First-principles data

Compound; Functional; Remark; Result
single hafnium adatom at an A-type step, with its square microfacet, on Co(0001); transition-state theory on r2SCAN+rVV10 with RPBE's prefactor; "this method missed its lab check on barriers; only a scale, as the barrier is under 3 kT"; k_terrace per path for hopping (T = 400 °C) 1.4e+11 s⁻¹
a single Pt adatom at an A step (with a square microfacet) of Zr(0001); transition-state theory on r2SCAN+rVV10 with PBEsol's prefactor; "this method missed its lab check on barriers; the slab's magnetism may be an artefact"; "k_terrace per path for hopping (T = 25 °C) 1.3e+06 s⁻¹; k_terrace per path for hopping (T = 100 °C) 2.4e+07 s⁻¹; k_terrace per path for hopping (T = 250 °C) 6.3e+08 s⁻¹; k_terrace per path for hopping (T = 400 °C) 3.9e+09 s⁻¹"
isolated Ru atom adsorbed at the B-type ledge of Au(111) (triangular microfacet geometry); transition-state theory on RPBE with r2SCAN+rVV10's prefactor; "the same calculation in r2SCAN+rVV10 missed its lab check on barriers; a lower site may have been missed; the adatom is metastable, as it's lower once it enters or rearranges the surface"; "k_terrace per path for hopping (T = 25 °C) 7.9e+09 s⁻¹; k_terrace per path for hopping (T = 100 °C) 2.4e+10 s⁻¹; k_terrace per path for hopping (T = 250 °C) 8.9e+10 s⁻¹"
a single Mg adatom at an A step (with a square microfacet) of Al(111); transition-state theory on PBEsol with r2SCAN+rVV10's prefactor; "the same calculation in r2SCAN+rVV10 missed its lab check on barriers; only a scale, as the barrier is under 3 kT"; "k_terrace per path for hopping (T = 25 °C) 8e+11 s⁻¹; k_terrace per path for hopping (T = 100 °C) 9.1e+11 s⁻¹; k_terrace per path for hopping (T = 250 °C) 1e+12 s⁻¹; k_terrace per path for hopping (T = 400 °C) 1.1e+12 s⁻¹"